Computed values

With HSE06@PBE, we obtain for SnSiO4 (R-3m, No. 166) (at 8 gigapascals) a calculated bandgap of 5.31 eV.

Calculations on In6Te2Se3S (Cm) with PBE+D3(BJ) yield a calculated bandgap of 0.30 eV.

Calculations on MoSTe (R3m, No. 160) with optB88-vdW yield a calculated bandgap of 0.48 eV.

Calculations on NaLiSiH6 (F-43m, No. 216) (under uniaxial strain of +1% in the [111] direction, other dimensions fixed) with HSE06@PBE yield a calculated bandgap of 2.48 eV.